| Compound | Space group | Functional | Energy of formation [eV/atom] |
|---|---|---|---|
| Ag$_3$Bi$_3$TiS$_8$ | No. 166 | r2SCAN | -0.53 |